Calculations on Cr3CN2 (space group Immm) with r2SCAN yield a magnetic moment of 0.00 μB/atom. Calculations on SrGe6 (space group R-3m) with r²SCAN+rVV10 yield a magnetic moment of 0.00 μB/atom. Calculations on LaMoS3 (space group No. 62) with r²SCAN+rVV10 yield a magnetic moment of 0.00 μB/atom. Calculations on AlB2-type ThNi2 with r2SCAN yield a magnetic moment of 0.00 μB/atom.